| Crystal | Symmetry | Case | Theory | Enthalpy relative to the P63/mmc structure [meV/atom] |
|---|---|---|---|---|
| hexagonal NaS | P-62m, No. 189 | at 6 gigapascals | PET-OMat-S (machine-learned potential) | 23.43 |
| stishovite (SiO2) | P42/mnm | at 4 GPa | non-SCC DFTB (tight binding) | -78.60 |